First-principles data

Si3GeSn2 [I-4m2] | GFN1-xTB (tight binding) | elastic constant C44: 32.44 GPa | Poisson's ratio (Hill average): 0.328 | Vickers hardness (empirical estimate): 4.135 GPa | longitudinal speed of sound in a polycrystal: 5.028 km/s | transverse speed of sound in a polycrystal: 2.542 km/s | elastic Debye temperature: 287.3 K
BaCa2S3 [P-3m1] | PET-OMat-S (machine-learned potential) | elastic constant C44: 38.47 GPa | Poisson's ratio (Hill average): 0.240 | longitudinal speed of sound in a polycrystal: 5.329 km/s | transverse speed of sound in a polycrystal: 3.118 km/s | elastic Debye temperature: 345.0 K
Li3Cu [Fm-3m] | WC | elastic constant C44: 21.36 GPa | Poisson's ratio (Hill average): 0.368
CuAuZnPbSe4 [I-4] | PET-MAD-S 1.6 (machine-learned potential) | elastic constant C44: 23.06 GPa | Poisson's ratio (Hill average): 0.369 | longitudinal speed of sound in a polycrystal: 3.228 km/s | transverse speed of sound in a polycrystal: 1.470 km/s | elastic Debye temperature: 167.7 K
NaIn3P2Te2 [P-4m2] | PET-MAD-S 1.6 (machine-learned potential) (remark: doubtful: the cell is unstable against strain in DFT) | elastic constant C44: 4.34 GPa | Poisson's ratio (Hill average): 0.380
MgZn5S2Te4 [P3m1] | MACE-MPA-0 (machine-learned potential) | elastic constant C44: 14.95 GPa | Poisson's ratio (Hill average): 0.319 | longitudinal speed of sound in a polycrystal: 3.823 km/s | transverse speed of sound in a polycrystal: 1.973 km/s | elastic Debye temperature: 218.1 K
Cd5MgSTe5 [P3m1] | PET-OMat-S (machine-learned potential) | elastic constant C44: 11.48 GPa | Poisson's ratio (Hill average): 0.339 | longitudinal speed of sound in a polycrystal: 3.262 km/s | transverse speed of sound in a polycrystal: 1.608 km/s | elastic Debye temperature: 165.5 K
GaInAsN [P3m1] | PET-OMat-S (machine-learned potential) | elastic constant C44: 9.21 GPa | Poisson's ratio (Hill average): 0.408 | Vickers hardness (empirical estimate): 2.016 GPa | longitudinal speed of sound in a polycrystal: 3.863 km/s | transverse speed of sound in a polycrystal: 1.523 km/s | elastic Debye temperature: 190.2 K
Hg2Cd4SeTe5 [P3m1] | PET-OMat-S (machine-learned potential) | elastic constant C44: 11.87 GPa | Poisson's ratio (Hill average): 0.326 | longitudinal speed of sound in a polycrystal: 2.940 km/s | transverse speed of sound in a polycrystal: 1.494 km/s | elastic Debye temperature: 151.7 K
SrCu2Sn [R-3m] | MACE-MPA-0 (machine-learned potential) | elastic constant C44: 17.02 GPa | Poisson's ratio (Hill average): 0.273 | longitudinal speed of sound in a polycrystal: 3.777 km/s | transverse speed of sound in a polycrystal: 2.110 km/s | elastic Debye temperature: 243.4 K
CdHg2SeTe2 [P3m1] | PET-OMat-S (machine-learned potential) | elastic constant C44: 11.49 GPa | Poisson's ratio (Hill average): 0.335 | longitudinal speed of sound in a polycrystal: 2.824 km/s | transverse speed of sound in a polycrystal: 1.406 km/s | elastic Debye temperature: 144.0 K
ordered YIn1.5Ga1.5N4 [P3m1] | PET-OMAD-S (machine-learned potential) | elastic constant C44: 28.02 GPa | Poisson's ratio (Hill average): 0.356 | longitudinal speed of sound in a polycrystal: 5.643 km/s | transverse speed of sound in a polycrystal: 2.670 km/s | elastic Debye temperature: 366.6 K
Ga7NP3Sb3 [R3m] | PET-OMat-S (machine-learned potential) | elastic constant C44: 25.61 GPa | Poisson's ratio (Hill average): 0.362 | longitudinal speed of sound in a polycrystal: 4.028 km/s | transverse speed of sound in a polycrystal: 1.871 km/s | elastic Debye temperature: 219.7 K
SrIn2H2 [P-3m1] | PET-OMAD-S (machine-learned potential) | elastic constant C44: 25.42 GPa | Poisson's ratio (Hill average): 0.248 | longitudinal speed of sound in a polycrystal: 3.518 km/s | transverse speed of sound in a polycrystal: 2.037 km/s | elastic Debye temperature: 253.7 K
Na2InSbI6 [R3] | PET-OMAD-S (machine-learned potential) | elastic constant C44: 6.33 GPa | Poisson's ratio (Hill average): 0.370 | longitudinal speed of sound in a polycrystal: 2.099 km/s | transverse speed of sound in a polycrystal: 0.954 km/s | elastic Debye temperature: 93.75 K
ordered In1.5Al0.5AsBi [P3m1] | PBEsol | elastic constant C44: 14.47 GPa | Poisson's ratio (Hill average): 0.334 | longitudinal speed of sound in a polycrystal: 3.276 km/s | transverse speed of sound in a polycrystal: 1.637 km/s | elastic Debye temperature: 173.5 K
Hg4SSeTe2 [P-42m] | Stillinger-Weber (force field) | elastic constant C44: 20.92 GPa | Poisson's ratio (Hill average): 0.348 | longitudinal speed of sound in a polycrystal: 2.963 km/s | transverse speed of sound in a polycrystal: 1.430 km/s | elastic Debye temperature: 154.1 K
VPd2Ag [P4/mmm] | PET-OMAD-S (machine-learned potential) | elastic constant C44: 82.78 GPa | Poisson's ratio (Hill average): 0.329 | longitudinal speed of sound in a polycrystal: 4.918 km/s | transverse speed of sound in a polycrystal: 2.481 km/s | elastic Debye temperature: 338.8 K
CaPd3Ge [P4mm] | PET-OMat-S (machine-learned potential) | elastic constant C44: 31.49 GPa | Poisson's ratio (Hill average): 0.344 | longitudinal speed of sound in a polycrystal: 4.256 km/s | transverse speed of sound in a polycrystal: 2.078 km/s | elastic Debye temperature: 259.9 K
Au2ZnGeTe4 [I-4] | PBEsol | elastic constant C44: 25.47 GPa | Poisson's ratio (Hill average): 0.348 | longitudinal speed of sound in a polycrystal: 3.284 km/s | transverse speed of sound in a polycrystal: 1.587 km/s | elastic Debye temperature: 172.3 K
TaFeCoSi [F-43m] | HSE06 | elastic constant C44: 133.3 GPa | largest spin moment on one atom: 1.388 μB | Poisson's ratio (Hill average): 0.300 | longitudinal speed of sound in a polycrystal: 5.916 km/s | transverse speed of sound in a polycrystal: 3.164 km/s | elastic Debye temperature: 454.7 K
SrYZn [I4/mmm] | PET-OMAD-S (machine-learned potential) | elastic constant C44: 14.13 GPa | Poisson's ratio (Hill average): 0.296 | longitudinal speed of sound in a polycrystal: 3.373 km/s | transverse speed of sound in a polycrystal: 1.815 km/s | elastic Debye temperature: 192.5 K
MoNb4CN4 [P3m1] | MACE-MPA-0 (machine-learned potential) | elastic constant C44: 96.36 GPa | Poisson's ratio (Hill average): 0.335 | longitudinal speed of sound in a polycrystal: 8.166 km/s | transverse speed of sound in a polycrystal: 4.069 km/s | elastic Debye temperature: 613.3 K
CdZn4S2Se3 [R3m] | MACE-MPA-0+D3(BJ) (machine-learned potential) | elastic constant C44: 18.50 GPa | Poisson's ratio (Hill average): 0.338 | longitudinal speed of sound in a polycrystal: 4.377 km/s | transverse speed of sound in a polycrystal: 2.166 km/s | elastic Debye temperature: 256.1 K
Sr2PdH4 [I4/mmm] | MACE-MPA-0 (machine-learned potential) | elastic constant C44: 13.90 GPa | Poisson's ratio (Hill average): 0.282 | longitudinal speed of sound in a polycrystal: 3.809 km/s | transverse speed of sound in a polycrystal: 2.099 km/s | elastic Debye temperature: 280.8 K
BaAgP [P-6m2] | PBEsol | elastic constant C44: 27.79 GPa | Poisson's ratio (Hill average): 0.256 | longitudinal speed of sound in a polycrystal: 4.156 km/s | transverse speed of sound in a polycrystal: 2.381 km/s | elastic Debye temperature: 269.1 K
Ca2Pd3Cu [R-3m] | MACE-MPA-0 (machine-learned potential) | elastic constant C44: 29.16 GPa | Poisson's ratio (Hill average): 0.298 | longitudinal speed of sound in a polycrystal: 4.312 km/s | transverse speed of sound in a polycrystal: 2.314 km/s | elastic Debye temperature: 289.2 K
Ru5RhAl6 [P4/mmm] | PET-OMat-S (machine-learned potential) | elastic constant C44: 118.7 GPa | Poisson's ratio (Hill average): 0.281 | longitudinal speed of sound in a polycrystal: 6.439 km/s | transverse speed of sound in a polycrystal: 3.551 km/s | elastic Debye temperature: 494.2 K
Mg2PtGaO6 [R3] | MACE-MPA-0 (machine-learned potential) | elastic constant C44: 58.09 GPa | Poisson's ratio (Hill average): 0.330 | longitudinal speed of sound in a polycrystal: 6.043 km/s | transverse speed of sound in a polycrystal: 3.043 km/s | elastic Debye temperature: 463.1 K
Ag2HgSnTe4 [I-42m] | PBEsol | elastic constant C44: 19.48 GPa | Poisson's ratio (Hill average): 0.366 | longitudinal speed of sound in a polycrystal: 3.079 km/s | transverse speed of sound in a polycrystal: 1.414 km/s | elastic Debye temperature: 148.1 K
SrCuBr4 [I4/mcm] | SevenNet-l3i5 (machine-learned potential) | elastic constant C44: 1.95 GPa | Poisson's ratio (Hill average): 0.412
MgScIrCu [F-43m] | r²SCAN | elastic constant C44: 66.78 GPa | Poisson's ratio (Hill average): 0.344 | longitudinal speed of sound in a polycrystal: 4.636 km/s | transverse speed of sound in a polycrystal: 2.259 km/s | elastic Debye temperature: 300.6 K